Simulation summary

- CaPt$_3$Ge [P4mm, tetragonal]: DFT (r2SCAN) computed band gap 0.00 eV